With r²SCAN, we obtain for an O atom (bonded to 1 In, 2 Ga and 1 Zn; 3.37 Å from the defect) at interstitial H (charge +1; as a hydroxyl; nearest metals Ga at 2.5 Å, Zn at 2.5 Å, Zn at 2.9 Å, In at 3.1 Å and In at 3.4 Å) in amorphous InGaZnO4 of low density (5.24 g/cm³) (remark: not checked against measurements; a learned potential made the glass; without the cell's charged background, about 0.2 eV higher per unit of positive charge; with the core hole its sign may differ) an initial-state O 1s binding energy relative to the average for oxygen in the defect-free film of -0.01 eV and an O 1s binding energy shift in the initial-state approximation, relative to the same atom without the defect of 0.02 eV.